Computed values

Calculations on gaseous NiI(NH2) (name: amidoiodonickel) with ωB97M-V//ωB97X-D3(BJ) yield a ground-state spin multiplicity of 3.

With ωB97M-V//ωB97X-D3(BJ), we obtain for gaseous SiH(NCO) (name: hydrido(isocyanato)silicon) a ground-state spin multiplicity of 1.

Calculations on gaseous Fe(mmp)2 (mmp: 1-methoxy-2-methyl-2-propoxo) with ωB97M-V//PBE0-D3(BJ) yield a ground-state spin multiplicity of 5.

With ωB97M-V//PBE0-D3(BJ), we obtain for gaseous V(OMe)4 a ground-state spin multiplicity of 2.